| Crystal | Space group | Functional | Result |
|---|---|---|---|
| LaPt2Si | Cmcm, No. 63 | r2SCAN | per-atom electron population of the occupied Si(3p) states 2.8; occupied Si 3p band center relative to the Fermi level -4.41 eV |
| Ti8C4N3 | C2/m | r2SCAN | per-atom electron population of the occupied Ti(3d) states 2.6; occupied Ti 3d band center relative to the Fermi level -3.31 eV; per-atom electron population of the occupied C(2p) states 3.4; occupied C 2p band center relative to the Fermi level -3.63 eV; per-atom electron population of the occupied N(2p) states 4.2; occupied N 2p band center relative to the Fermi level -4.95 eV |
| FeAlTeO6 | P-31c, No. 163 | r²SCAN+U | per-atom electron population of the occupied Fe(3d) states 5.6; normalized first moment of the occupied Fe 3d projected density of states about the VBM -5.98 eV; per-atom electron population of the occupied Al(3p) states 0.6; normalized first moment of the occupied Al 3p projected density of states about the VBM -3.96 eV; per-atom electron population of the occupied Te(5s) states 0.7; normalized first moment of the occupied Te 5s projected density of states about the VBM -9.59 eV |
| PbTiO3 | C2/m | r²SCAN+rVV10 | per-atom electron population of the occupied Pb(6s) states 1.8; normalized first moment of the occupied Pb 6s projected density of states about the VBM -5.60 eV; per-atom electron population of the occupied Pb(6p) states 0.9; normalized first moment of the occupied Pb 6p projected density of states about the VBM -3.10 eV; per-atom electron population of the occupied Ti(3d) states 2.0; normalized first moment of the occupied Ti 3d projected density of states about the VBM -3.23 eV |
| LaNiRh4Sn2 | R-3m, No. 166 | r2SCAN | per-atom electron population of the occupied La(5d) states 2.1; occupied La 5d band center relative to the Fermi level -2.34 eV; per-atom electron population of the occupied La(4f) states 0.2; occupied La 4f band center relative to the Fermi level -1.68 eV; per-atom electron population of the occupied Ni(3d) states 8.7; occupied Ni 3d band center relative to the Fermi level -1.89 eV |
| C15H11NO2S6 | P-1, No. 2 | r²SCAN+rVV10 | per-atom electron population of the occupied C(2p) states 2.5; normalized first moment of the occupied C 2p projected density of states about the VBM -6.46 eV; per-atom electron population of the occupied H(1s) states 0.6; normalized first moment of the occupied H 1s projected density of states about the VBM -7.01 eV; per-atom electron population of the occupied O(2p) states 4.0; normalized first moment of the occupied O 2p projected density of states about the VBM -6.12 eV |
| CrAu6Zn2 | P-1, No. 2 | r2SCAN | per-atom electron population of the occupied Cr(3d) states 5.0; occupied Cr 3d band center relative to the Fermi level -1.63 eV; per-atom electron population of the occupied Au(5d) states 9.8; occupied Au 5d band center relative to the Fermi level -4.76 eV; per-atom electron population of the occupied Zn(3d) states 10; occupied Zn 3d band center relative to the Fermi level -7.74 eV |
| SrNiPdIn5 | Imm2, No. 44 | r2SCAN | per-atom electron population of the occupied Ni(3d) states 9.0; occupied Ni 3d band center relative to the Fermi level -1.66 eV; per-atom electron population of the occupied Pd(4d) states 9.4; occupied Pd 4d band center relative to the Fermi level -3.38 eV; per-atom electron population of the occupied In(5s) states 1.1; occupied In 5s band center relative to the Fermi level -5.63 eV |